Calculated properties

At the HSE06 ΔSCF on r2SCAN geometries level, a hydroxyl's O at interstitial H (charge -1; with two electrons trapped on metals) in amorphous indium zinc oxide with an atomic In:Zn ratio of 2:1 (remark: a learned potential made the glass; without the cell's charged background, about 0.2 eV higher per unit of positive charge; most sites may ionize in a larger cell; some sites aren't minima in HSE06; most sites include a lasting rearrangement of the glass; most sites are probably less stable than at charge +1) shows a mean O 1s core-level binding-energy shift over 33 sites (relative to the O mean in the defect-free film) of 1.10 eV, a minimum ΔEB(O 1s) over 33 sites, referenced to the mean for O in the defect-free film of 0.42 eV, a highest of 33 site-resolved oxygen 1s binding-energy shifts, with the oxygen mean in the defect-free film taken as zero of 1.83 eV, a site-averaged O 1s CLS in 2-fold indium coordination (6 sites, site BE minus mean O BE in the defect-free film) of 0.98 eV, an average O 1s BE shift for the 7 sites with 2 In and 1 Zn nearest neighbors (vs. the O mean in the defect-free film) of 1.32 eV and a site-averaged O 1s CLS in 3-fold indium coordination (6 sites, site BE minus mean O BE in the defect-free film) of 1.04 eV.
At the ωB97X-D3(BJ) level, the gas-phase ligand-exchange reaction BBr3 + TiCl4 → BBr2Cl + TiBrCl3 shows a bond length r(B–Br) (reactant 1, reacting bond) of 1.89 Å, a Mayer's bond order for the reacting boron-bromine bond in the first-listed reactant of 1.38, a Hirshfeld charge of B in the first reactant of 0.09 e, a R_Ti–Cl (reacting bond in reactant 2) of 2.16 Å, a MBO(Ti–Cl) for the reacting bond in the second reactant of 1.20 and a Hirshfeld (stockholder) charge of titanium in the second reactant of 0.42 e.